Crystal  Space group  Case  Method  Remark  Result
pristine (100) face of TiN  -  ordered monolayer of the thiol C11H24OS (R-SH → RS* + ½ H2, R = 11-hydroxyundecyl), 3.74 molecules per nm², 1 per cell  rev-vdW-DF2  this kind of calculation missed its lab check  monolayer thickness (top atom of the uncoated surface to top atom of the molecules, excluding H) 11.1 Å
transfer of one hydrogen atom from adsorbed Mo(NH3)Cl4 to the Mo/N-terminated β-Mo2N(001) surface to leave adsorbed Mo(NH2)Cl4  -  -  r2SCAN+rVV10//rev-vdW-DF2  this method puts whole depositions too far uphill; may include the slab's own magnetism  ΔEr (each adsorbed species calculated separately) -0.13 eV
C14 Laves phase KAg2  -  r2SCAN structure  PBEsol + Boltzmann transport with a constant mean free path  the same calculation in r2SCAN missed its lab check  295 K ordinary Hall coeff. (low field, B along a, − for electrons, + for holes) -0.955 ×10⁻¹⁰ m³/C; ordinary Hall coefficient R0 in the low-field limit (T = 295 K, H ∥ c, negative for electrons) -4.34 ×10⁻¹⁰ m³/C; directionally averaged low-field Hall coefficient R0 at T = 295 K -2.08 ×10⁻¹⁰ m³/C
SrPdIn  Pnma, #62  r2SCAN structure, axes b < a < c  GGA-PBEsol  -  ρλ along the a axis at constant λ 23.3 ×10⁻¹⁶ Ω m²; (ρ₀λ)_b, constant mean free path 12.0 ×10⁻¹⁶ Ω m²; resistivity–mean free path product for transport along c, constant-λ approximation 30.2 ×10⁻¹⁶ Ω m²; ratio λ/⟨σ⟩ of mean free path to direction-averaged conductivity (constant λ) 18.9 ×10⁻¹⁶ Ω m²
non-polar orthorhombic (Pbcn) HfO2 with uncompensated vacancies on 3.12% of the O sites  -  clamped to the polar phase's (001) plane at 0% biaxial strain, in its own lowest orientation, Hf32O62 cell  r2SCAN+rVV10  not checked against measurements  pseudocubic lattice parameter, shortest axis 5.015 Å; intermediate axis length of the pseudocubic unit cell 5.230 Å; largest pseudocubic lattice parameter 5.585 Å
a-In–Ga–Zn–O with cation ratio In:Ga:Zn = 1:1:4  -  In atom (bonded to 5 O and 1 H; to 5 O without the defect; 1.91 Å from the defect) at interstitial H (charge -1; as H on metal; nearest metals Zn at 1.7 Å, In at 1.9 Å, Zn at 2.5 Å, In at 2.9 Å and Zn at 3.2 Å)  r²SCAN  not checked against measurements; a learned potential made the glass; usually not the lowest form at this charge; without the cell's charged background, about 0.2 eV higher per unit of positive charge; with the core hole its sign may differ  In 1s binding energy shift in the initial-state approximation, relative to the In mean in the pristine film -0.24 eV; In 1s binding energy shift in the initial-state approximation, relative to the same atom without the defect -0.15 eV
amorphous-phase InGaZnO4  -  Ga atom (neighbours O at 1.81, 1.85 and 1.88 Å; H at 1.60 Å; nearest metal Ga at 2.90 Å; 1.6 Å from the defect) at an O vacancy holding one H (charge +1; as H on metal; the missing O was bonded to 1 In, 2 Ga and 1 Zn; nearest metals Ga at 1.8 Å, Zn at 2.1 Å, In at 2.3 Å, Ga at 2.3 Å and Ga at 3.4 Å)  HSE06 ΔSCF on r2SCAN geometries  not checked against measurements; a learned potential made the glass; without the cell's charged background, about 0.2 eV higher per unit of positive charge  ΔEB(Ga 2p) with respect to the pristine-film Ga average -0.18 eV
I atom elimination from CF2I upon gas-phase electron capture to leave the CF2⁻ anion  -  -  ωB97M-V//ωB97X-D3(BJ)  not checked against measurements  thermochemical threshold at 0 K 0.48 eV
tetragonal polymorph of Hf0.5Zr0.5O2 (P42/nmc) with cerium replacing 6.25% of the host cations  -  clamped to the polar phase's (001) plane at -2% biaxial strain, in its own lowest orientation, one quasi-random Hf15Zr15Ce2O64 cell  r2SCAN+rVV10  -  mass density ρ 8.439 g/cc; effective polar phonon frequency ω_eff 224 cm⁻¹
the reaction Mo(acac)3(g) + 3/4 (CH3)3CNH2(g) → Mo(s) + 3/4 CH3CN(g) + 27/4 C2H4(g) + 3 CO2(g)  -  acac: acetylacetonate  optB88-vdW//rev-vdW-DF2  this method missed its lab check, putting depositions too far uphill  electronic energy of reaction 6.92 eV; thermodynamic driving force as ΔG of reaction at 200 °C, each gas at 1 bar -0.26 eV; thermodynamic driving force as ΔG of reaction at 300 °C, each gas at 1 bar -1.62 eV; thermodynamic driving force as ΔG of reaction at 400 °C, each gas at 1 bar -2.95 eV
titanium disilicide  Fddd, #70  tungsten impurity atoms dissolved, rich limits set by the pure elements or spontaneous vacancies, ignoring other compounds  optB86b-vdW on r2SCAN geometries  not checked against measurements  activation energy for interstitial diffusion at equilibrium under Ti-rich conditions, referenced to the most stable site 3.81 eV; activation energy for interstitial diffusion at equilibrium under Si-rich conditions, referenced to the most stable site 5.46 eV
hydrogenated amorphous silicon carbonitride (SiCN:H) with 39% H (modelled as Si36N22C28H54)  -  reaction Si-H + HCl → Si-Cl + H2 of one molecule with one Si-H bond, at one 1.5 Å bond picked as typical, with the attacked Si bonded to 1 H, 1 N and 2 C, and the leaving H to 1 Si  rev-vdW-DF2 on r2SCAN+rVV10 geometries  the same calculation in r2SCAN+rVV10 missed its lab check on reaction energies; the glass is a bond-switching model  reaction energy E_rxn (w.r.t. the isolated molecule and bare glass, by-product outgassed, negative if downhill) -1.05 eV
one Al atom filling a monovacancy 4.6 Å beneath the Nb(110) surface  -  -  RPBE on rescaled rev-vdW-DF2 geometries  the same calculation in rev-vdW-DF2 missed its lab check on pure metals  reaction energy ΔE for host + Al(s) → Al-substituted host + Nb(s) -0.69 eV
gaseous YCl3(SMe2)  -  -  PBE0-D3(BJ)  -  dipole moment of the molecule, μ 4.99 D; HOMO eigenvalue -8.56 eV; theoretical HOMO–LUMO gap 7.25 eV; zero-point correction 211.3 kJ mol⁻¹; S°(298 K) 476 J/(mol K); harmonic frequency of the strongest IR band 368 cm⁻¹
gas-phase dissociative ionization e⁻ + Fe(C4H6)(CO)3 → Fe(CO)3 + 1,3-C4H6⁺ + 2 e⁻  -  ligand: butadiene  ωB97M-V//ωB97X-D3(BJ)  not checked against measurements; the double hybrid and the other functionals disagree  thermochemical threshold at 0 K 11.08 eV
zinc-blende gallium arsenide  -  O_{As}-H_{i}, charge 0, atom: O with 3 Ga at 1.99 Å, part of the defect  r²SCAN  -  ground-state Bader charge of O -1.15 e
interstitial H at the coherent interface of C54 TiSi2(001) with O-terminated α-quartz SiO2(0001)  -  one solute atom per 0.59 nm², matched at 1:1 surface cells, rotated by 0.1°, SiO2 strained by -2.9% and -3.4%, with a the shortest axis and c the longest  GGA-PBEsol  the same calculation in r2SCAN missed its lab check; an idealized interface, with no sites tried inside the SiO2; the conductor would break within itself first; the fracture surfaces are metastable; the bare oxygen-rich face may have a lower form  effect of solute on work of separation, per solute atom, Rice-Wang (positive = cohesion-enhancing, negative = embrittling), TiSi2-side fracture surface carrying the solute -0.58 eV
W-on-N defect at an inner N position in a single layer of WSi2N4 in vacuum  -  -  dielectric-dependent range-separated hybrid r2SCAN  -  most stable charge state for EF at midgap 0.00 e; most positive stable charge state 1 e; minimum stable charge state -1 e
reaction AlCpCl2* → AlCpCl* + Cl* on Al-terminated γ-TiAl(110)  -  -  harmonic transition-state theory on RPBE//rev-vdW-DF2  -  log₁₀ of the forward rate constant kf (s⁻¹) at 200 °C 11.6; log₁₀ of the forward rate constant kf (s⁻¹) at 300 °C 11.8; log₁₀ of the forward rate constant kf (s⁻¹) at 400 °C 12.0; log10(k_rev/s⁻¹) at 300 °C, per site at unit coverages 11.8; log₁₀ of the surface reaction probability per collision from the gas phase at 300 °C 0.0
Cl in place of one Ru atom 0.8 Å below the stepped Ru(10-15) surface  -  Cl relaxes off the site  rev-vdW-DF2  this method missed its lab check on pure metals; metastable, as the impurity lies lower away from the site  incorporation energy of Cl in place of Ru (Cl supplied by gaseous HCl minus ½ H2, displaced atom going to crystalline Ru) 0.08 eV; seg. energy (ref. like site at depth 3.9 Å, negative favors this site) -4.10 eV
HfSiO4  I41/amd  vacancy of Hf, charge +1, spin 1/2, about C1 symmetry, nucleus: O with 1 Si at 1.60 Å and 2 Hf at 2.14 to 2.29 Å, 2.76 Å from the atom with the most spin  DD-PBE0 on HSE06 geometries  the state is in doubt  Fermi contact hyperfine coupling a_iso of ¹⁷O -1.77 MHz; electron–nuclear dipolar coupling constant T for ¹⁷O (A∥ = A_iso + 2T) -4.47 MHz; ¹⁷O CQ -2.90 MHz; spin density integrated over the atom's Voronoi cell 0.022 electrons
gaseous TaCl3(NEtMe)⁻  -  singlet, anion of: trichloro(ethylmethylamido)tantalum  B2GP-PLYP-D3(BJ)//ωB97X-D3(BJ)  a ground state's spin is unsure  S–T gap E_triplet − E_singlet (without ZPVE) 0.08 eV
lone Zr ad-atom on Ni(111)  -  -  RPBE  -  shortest distance to an Ni atom at the most stable adsorption site 2.34 Å; vertical adatom height in the most favourable adsorption site, referenced to the clean surface's outermost atom 1.77 Å; Bader charge in the ground-state adsorption site 1.15 e; magnitude of the adatom's Hirshfeld magnetic moment (spin only) at the lowest-energy site 0.25 Bohr magnetons; hcp−fcc hollow-site energy difference -0.095 eV
oxygen vacancy (V_O) in a-In2O3  -  180-atom sample no. 2  DD-PBE0 + transition-state theory with r2SCAN prefactors  a learned potential made the glass; not checked against measurements; corrected for the glass's own relaxation  log10 of the defect diffusivity in cm²/s, charge +2, 100 °C -14.5; log10 of the defect diffusivity in cm²/s, charge +2, 200 °C -11.8; log10 of the defect diffusivity in cm²/s, charge +2, 300 °C -10.1; log10 of the defect diffusivity in cm²/s, charge +2, 400 °C -8.9